First-principles data

According to GGA-PBEsol, Sb randomly substituted for Al in Al (Fm-3m) (12.0 for every 100 atomic sites of the perfect crystal) (remark: a cell changed shape, which a film might not allow) has a DOS at E_F of 0.44 states/(eV atom).
According to GGA-PBEsol, randomly located carbon interstitial defects (C_i) in CoSi2 (Fm-3m) (2.9 per 100 lattice sites, begun near sites of Co, with those atoms pushed between the sites instead) has a DOS at E_F of 0.25 states/(eV atom).